[DD-PBE0 on HSE06 geometries] 4H-SiC (P63mc), point defect Fe(Si), 4H polytype, charge 0, spin 2, on the hexagonal site of Si, about Cs symmetry, nucleus: Fe with 4 C at 1.98 Å, part of the defect and with the most spin (remark: transition-metal guests' couplings missed their lab check; the orbital term is left out, and may be large): isotropic ⁵⁷Fe hyperfine coupling a = -9.17 MHz, axial ⁵⁷Fe hyperfine coupling b (A∥ = a + 2b) = -2.13 MHz